{"formula": "orthorhombic Zr3As", "sg": "Pnma", "xc": "PBEsol, Reuss's bound at 300 K", "Reuss bulk modulus at 300 K by PBEsol [GPa]": 119.7}
{"formula": "orthorhombic K2NaBP2", "sg": "Immm", "xc": "DD-r²SCANH", "calculated band gap [eV]": 2.39}